PBEsol + Landauer transport run on MnP-structured NiSi(010) on both sides of 7 C atoms per square nanometre, stacking from bottom to top, close-packed rows parallel (remark: the same calculation in r2SCAN missed its lab check on sharp joins of pure metals; an idealized interface; a lower structure may exist) finished: specific resistance = 2.81 fΩ m², mean electron reflection probability = 61.5 %, Landauer conductance per area = 0.2190 ×10¹⁵ S/m²